Simulation summary

Cr4GeSe8 (No. 216)
functional: Boltzmann equation in r²SCAN
remark: without scattering by electrons or spins; metallic, and in good metals electrons carry most of the heat; the lattice part leaves out scattering by electrons, so may be too high
κ_L,max/κ_L,min at 300 K (r2SCAN, BTE): 1.00
lattice contribution to the thermal conductivity along the least conducting axis at 300 K, calculated by solving the BTE with the r²SCAN functional: 7.61 W/(m·K)
avg. lattice thermal conductivity (LTC) at 300 K with the r2SCAN meta-GGA: 7.61 W/(m·K)

Cr3CoMg2S8 (No. 166)
functional: Boltzmann equation in r²SCAN
remark: without scattering by spins
κ_L,max/κ_L,min at 300 K (r2SCAN, BTE): 1.03
lattice contribution to the thermal conductivity along the least conducting axis at 300 K, calculated by solving the BTE with the r²SCAN functional: 19.98 W/(m·K)
avg. lattice thermal conductivity (LTC) at 300 K with the r2SCAN meta-GGA: 20.19 W/(m·K)

Li2Mn3O7 (P-1)
functional: Boltzmann equation in r²SCAN
remark: without scattering by spins
κ_L,max/κ_L,min at 300 K (r2SCAN, BTE): 5.53
lattice contribution to the thermal conductivity along the least conducting axis at 300 K, calculated by solving the BTE with the r²SCAN functional: 3.90 W/(m·K)
avg. lattice thermal conductivity (LTC) at 300 K with the r2SCAN meta-GGA: 15.09 W/(m·K)

MoHfSb4 (No. 8)
functional: Boltzmann equation in r²SCAN
remark: without scattering by electrons
κ_L,max/κ_L,min at 300 K (r2SCAN, BTE): 1.12
lattice contribution to the thermal conductivity along the least conducting axis at 300 K, calculated by solving the BTE with the r²SCAN functional: 7.04 W/(m·K)
avg. lattice thermal conductivity (LTC) at 300 K with the r2SCAN meta-GGA: 7.49 W/(m·K)

Ga8BiAs7 (F-43m)
functional: Boltzmann equation in r²SCAN
κ_L,max/κ_L,min at 300 K (r2SCAN, BTE): 1.00
lattice contribution to the thermal conductivity along the least conducting axis at 300 K, calculated by solving the BTE with the r²SCAN functional: 18.62 W/(m·K)
average phonon linewidth-to-frequency ratio at 300 K from the Boltzmann transport equation with r2SCAN: 0.52 %
avg. lattice thermal conductivity (LTC) at 300 K with the r2SCAN meta-GGA: 18.6 W/(m·K)

SrBa2B18 (No. 123)
functional: Boltzmann equation in r²SCAN
remark: without scattering by electrons
κ_L,max/κ_L,min at 300 K (r2SCAN, BTE): 1.40
lattice contribution to the thermal conductivity along the least conducting axis at 300 K, calculated by solving the BTE with the r²SCAN functional: 31.01 W/(m·K)
avg. lattice thermal conductivity (LTC) at 300 K with the r2SCAN meta-GGA: 39.2 W/(m·K)

Cu3AsSe3S (No. 8)
functional: Boltzmann equation in r²SCAN
remark: without scattering by electrons
κ_L,max/κ_L,min at 300 K (r2SCAN, BTE): 1.11
lattice contribution to the thermal conductivity along the least conducting axis at 300 K, calculated by solving the BTE with the r²SCAN functional: 3.69 W/(m·K)
avg. lattice thermal conductivity (LTC) at 300 K with the r2SCAN meta-GGA: 3.92 W/(m·K)

W2Ba2N5 (No. 12)
functional: Boltzmann equation in r²SCAN+rVV10
remark: without scattering by electrons
κ_L,max/κ_L,min at 300 K (r2SCAN, BTE): 1.31
lattice contribution to the thermal conductivity along the least conducting axis at 300 K, calculated by solving the BTE with the r²SCAN functional: 1.99 W/(m·K)
directionally averaged lattice thermal conductivity κ_L at 300 K from the r2SCAN phonon BTE: 2.28 W/(m·K)
average κ_lat (r2SCAN+vdW, 300 K, grain size 20 nm): 1.56 W/(m·K)

Nb2LiO5 (No. 63)
functional: Boltzmann equation in r²SCAN
remark: without scattering by electrons
κ_L,max/κ_L,min at 300 K (r2SCAN, BTE): 1.53
r2SCAN phonon thermal conductivity κ_ph in the direction of poorest heat conduction at 300 K: 5.78 W/(m·K)
directionally averaged lattice thermal conductivity κ_L at 300 K from the r2SCAN phonon BTE: 6.90 W/(m·K)

SnCdCu2TeSe3 (No. 8)
functional: Boltzmann equation in r²SCAN
remark: without scattering by electrons
κ_L,max/κ_L,min at 300 K (r2SCAN, BTE): 1.14
lattice contribution to the thermal conductivity along the least conducting axis at 300 K, calculated by solving the BTE with the r²SCAN functional: 3.86 W/(m·K)
avg. lattice thermal conductivity (LTC) at 300 K with the r2SCAN meta-GGA: 4.19 W/(m·K)

AgGeAs (No. 5)
functional: Boltzmann equation in r²SCAN+rVV10
remark: without scattering by electrons; metallic, and in good metals electrons carry most of the heat; the lattice part leaves out scattering by electrons, so may be too high
κ_L,max/κ_L,min at 300 K (r2SCAN, BTE): 2.72
lattice contribution to the thermal conductivity along the least conducting axis at 300 K, calculated by solving the BTE with the r²SCAN functional: 3.68 W/(m·K)
directionally averaged lattice thermal conductivity κ_L at 300 K from the r2SCAN phonon BTE: 7.37 W/(m·K)
average κ_lat (r2SCAN+vdW, 300 K, grain size 20 nm): 2.777 W/(m·K)

In8SbAs7 (No. 216)
functional: Boltzmann equation in r²SCAN
remark: without scattering by electrons
κ_L,max/κ_L,min at 300 K (r2SCAN, BTE): 1.00
lattice contribution to the thermal conductivity along the least conducting axis at 300 K, calculated by solving the BTE with the r²SCAN functional: 16.32 W/(m·K)
directionally averaged lattice thermal conductivity κ_L at 300 K from the r2SCAN phonon BTE: 16.32 W/(m·K)
average lattice thermal conductivity at 300 K for a grain size of 20 nm (r2SCAN): 2.54 W/(m·K)

Ba6Ga2O (P21/c)
functional: Boltzmann equation in r²SCAN
remark: without scattering by electrons or spins; metallic, and in good metals electrons carry most of the heat; the lattice part leaves out scattering by electrons, so may be too high
κ_L,max/κ_L,min at 300 K (r2SCAN, BTE): 1.24
lattice contribution to the thermal conductivity along the least conducting axis at 300 K, calculated by solving the BTE with the r²SCAN functional: 0.62 W/(m·K)
avg. lattice thermal conductivity (LTC) at 300 K with the r2SCAN meta-GGA: 0.695 W/(m·K)

V2InO5 (No. 63)
functional: Boltzmann equation in r²SCAN
remark: without scattering by electrons or spins; metallic, and in good metals electrons carry most of the heat; the lattice part leaves out scattering by electrons, so may be too high
κ_L,max/κ_L,min at 300 K (r2SCAN, BTE): 1.38
lattice contribution to the thermal conductivity along the least conducting axis at 300 K, calculated by solving the BTE with the r²SCAN functional: 3.77 W/(m·K)
directionally averaged lattice thermal conductivity κ_L at 300 K from the r2SCAN phonon BTE: 4.45 W/(m·K)
average lattice thermal conductivity at 300 K for a grain size of 50 nm (r2SCAN): 2.8 W/(m·K)

Cu2BeSnSe4 (I-4)
functional: Boltzmann equation in r²SCAN
κ_L,max/κ_L,min at 300 K (r2SCAN, BTE): 1.03
lattice contribution to the thermal conductivity along the least conducting axis at 300 K, calculated by solving the BTE with the r²SCAN functional: 6.25 W/(m·K)
r2SCAN average phonon linewidth-to-frequency ratio at 300 K: 1.9 %
directionally averaged lattice thermal conductivity κ_L at 300 K from the r2SCAN phonon BTE: 6.31 W/(m·K)

Fe9Ca4O17 (No. 5)
functional: Boltzmann equation in r²SCAN+rVV10
remark: without scattering by electrons or spins
κ_L,max/κ_L,min at 300 K (r2SCAN, BTE): 1.41
lattice contribution to the thermal conductivity along the least conducting axis at 300 K, calculated by solving the BTE with the r²SCAN functional: 4.26 W/(m·K)
mean phonon thermal conductivity κ_ph at 300 K calculated using r2SCAN with van der Waals corrections: 5.39 W/(m·K)

Cd2MgTe3 (No. 9)
functional: Boltzmann equation in r²SCAN+rVV10
κ_L,max/κ_L,min at 300 K (r2SCAN, BTE): 1.13
lattice contribution to the thermal conductivity along the least conducting axis at 300 K, calculated by solving the BTE with the r²SCAN functional: 3.28 W/(m·K)
average phonon linewidth-to-frequency ratio at 300 K from the Boltzmann transport equation with r2SCAN: 1.76 %
mean phonon thermal conductivity κ_ph at 300 K calculated using r2SCAN with van der Waals corrections: 3.48 W/(m·K)

Pd2AgSe3 (No. 164)
functional: Boltzmann equation in r²SCAN
remark: without scattering by electrons
κ_L,max/κ_L,min at 300 K (r2SCAN, BTE): 2.14
lattice contribution to the thermal conductivity along the least conducting axis at 300 K, calculated by solving the BTE with the r²SCAN functional: 0.66 W/(m·K)
avg. lattice thermal conductivity (LTC) at 300 K with the r2SCAN meta-GGA: 1.17 W/(m·K)

V2MnO5 (No. 63)
functional: Boltzmann equation in r²SCAN
remark: without scattering by spins
κ_L,max/κ_L,min at 300 K (r2SCAN, BTE): 1.06
lattice contribution to the thermal conductivity along the least conducting axis at 300 K, calculated by solving the BTE with the r²SCAN functional: 9.23 W/(m·K)
directionally averaged lattice thermal conductivity κ_L at 300 K from the r2SCAN phonon BTE: 9.47 W/(m·K)

InScTe2 (No. 166)
functional: Boltzmann equation in r²SCAN
remark: without scattering by electrons
κ_L,max/κ_L,min at 300 K (r2SCAN, BTE): 1.81
lattice contribution to the thermal conductivity along the least conducting axis at 300 K, calculated by solving the BTE with the r²SCAN functional: 0.63 W/(m·K)
avg. lattice thermal conductivity (LTC) at 300 K with the r2SCAN meta-GGA: 0.967 W/(m·K)

chalcopyrite BeGeAs2
functional: Boltzmann equation in r²SCAN
κ_L,max/κ_L,min at 300 K (r2SCAN, BTE): 1.02
lattice contribution to the thermal conductivity along the least conducting axis at 300 K, calculated by solving the BTE with the r²SCAN functional: 45.25 W/(m·K)
r2SCAN average phonon linewidth-to-frequency ratio at 300 K: 0.2 %
directionally averaged lattice thermal conductivity κ_L at 300 K from the r2SCAN phonon BTE: 45.99 W/(m·K)

wolframite-type nickel tungsten oxide
functional: Boltzmann equation in r²SCAN
remark: without scattering by spins
κ_L,max/κ_L,min at 300 K (r2SCAN, BTE): 1.73
lattice contribution to the thermal conductivity along the least conducting axis at 300 K, calculated by solving the BTE with the r²SCAN functional: 7.06 W/(m·K)
avg. lattice thermal conductivity (LTC) at 300 K with the r2SCAN meta-GGA: 9.3 W/(m·K)

CrSc3O6 (No. 148)
functional: Boltzmann equation in r²SCAN
remark: without scattering by spins
κ_L,max/κ_L,min at 300 K (r2SCAN, BTE): 1.13
lattice contribution to the thermal conductivity along the least conducting axis at 300 K, calculated by solving the BTE with the r²SCAN functional: 17.35 W/(m·K)
avg. lattice thermal conductivity (LTC) at 300 K with the r2SCAN meta-GGA: 18.8 W/(m·K)

BiInTe (Pnma)
functional: Boltzmann equation in r²SCAN
κ_L,max/κ_L,min at 300 K (r2SCAN, BTE): 4.67
lattice contribution to the thermal conductivity along the least conducting axis at 300 K, calculated by solving the BTE with the r²SCAN functional: 0.94 W/(m·K)
r2SCAN average phonon linewidth-to-frequency ratio at 300 K: 1.0 %
directionally averaged lattice thermal conductivity κ_L at 300 K from the r2SCAN phonon BTE: 2.32 W/(m·K)

Ta3O2 (No. 39)
functional: Boltzmann equation in r²SCAN
remark: without scattering by electrons; metallic, and in good metals electrons carry most of the heat; the lattice part leaves out scattering by electrons, so may be too high
κ_L,max/κ_L,min at 300 K (r2SCAN, BTE): 1.74
lattice contribution to the thermal conductivity along the least conducting axis at 300 K, calculated by solving the BTE with the r²SCAN functional: 7.83 W/(m·K)
directionally averaged lattice thermal conductivity κ_L at 300 K from the r2SCAN phonon BTE: 10.24 W/(m·K)
average lattice thermal conductivity at 300 K for a grain size of 20 nm (r2SCAN): 2.83 W/(m·K)

GaGe2Bi (I-42d)
functional: Boltzmann equation in r²SCAN+rVV10
remark: without scattering by electrons; metallic, and in good metals electrons carry most of the heat; the lattice part leaves out scattering by electrons, so may be too high
κ_L,max/κ_L,min at 300 K (r2SCAN, BTE): 1.16
lattice contribution to the thermal conductivity along the least conducting axis at 300 K, calculated by solving the BTE with the r²SCAN functional: 11.21 W/(m·K)
mean phonon thermal conductivity κ_ph at 300 K calculated using r2SCAN with van der Waals corrections: 12.4 W/(m·K)

Hg2MgTe3 (No. 9)
functional: Boltzmann equation in r²SCAN
κ_L,max/κ_L,min at 300 K (r2SCAN, BTE): 1.18
lattice contribution to the thermal conductivity along the least conducting axis at 300 K, calculated by solving the BTE with the r²SCAN functional: 0.51 W/(m·K)
average phonon linewidth-to-frequency ratio at 300 K from the Boltzmann transport equation with r2SCAN: 7.07 %
avg. lattice thermal conductivity (LTC) at 300 K with the r2SCAN meta-GGA: 0.54 W/(m·K)

BeCdPb2As4 (I-42m)
functional: Boltzmann equation in r²SCAN+rVV10
remark: without scattering by electrons; metallic, and in good metals electrons carry most of the heat; the lattice part leaves out scattering by electrons, so may be too high
κ_L,max/κ_L,min at 300 K (r2SCAN, BTE): 1.15
lattice contribution to the thermal conductivity along the least conducting axis at 300 K, calculated by solving the BTE with the r²SCAN functional: 8.79 W/(m·K)
mean phonon thermal conductivity κ_ph at 300 K calculated using r2SCAN with van der Waals corrections: 9.6 W/(m·K)

CdIn2SnAs4 (I-42m)
functional: Boltzmann equation in r²SCAN+rVV10
remark: without scattering by electrons
κ_L,max/κ_L,min at 300 K (r2SCAN, BTE): 1.02
lattice contribution to the thermal conductivity along the least conducting axis at 300 K, calculated by solving the BTE with the r²SCAN functional: 12.05 W/(m·K)
mean phonon thermal conductivity κ_ph at 300 K calculated using r2SCAN with van der Waals corrections: 12.24 W/(m·K)

RuLiF6 (No. 148)
functional: Boltzmann equation in r²SCAN
remark: without scattering by spins
κ_L,max/κ_L,min at 300 K (r2SCAN, BTE): 1.13
lattice contribution to the thermal conductivity along the least conducting axis at 300 K, calculated by solving the BTE with the r²SCAN functional: 1.64 W/(m·K)
avg. lattice thermal conductivity (LTC) at 300 K with the r2SCAN meta-GGA: 1.71 W/(m·K)

HgCd7Te8 (F-43m)
functional: Boltzmann equation in r²SCAN+rVV10
κ_L,max/κ_L,min at 300 K (r2SCAN, BTE): 1.00
lattice contribution to the thermal conductivity along the least conducting axis at 300 K, calculated by solving the BTE with the r²SCAN functional: 1.79 W/(m·K)
average phonon linewidth-to-frequency ratio at 300 K from the Boltzmann transport equation with r2SCAN: 3.42 %
directionally averaged lattice thermal conductivity κ_L at 300 K from the r2SCAN phonon BTE: 1.79 W/(m·K)

Al2Ti4CO (No. 164)
functional: Boltzmann equation in r²SCAN
remark: without scattering by electrons; metallic, and in good metals electrons carry most of the heat; the lattice part leaves out scattering by electrons, so may be too high
κ_L,max/κ_L,min at 300 K (r2SCAN, BTE): 2.30
lattice contribution to the thermal conductivity along the least conducting axis at 300 K, calculated by solving the BTE with the r²SCAN functional: 12.28 W/(m·K)
directionally averaged lattice thermal conductivity κ_L at 300 K from the r2SCAN phonon BTE: 22.91 W/(m·K)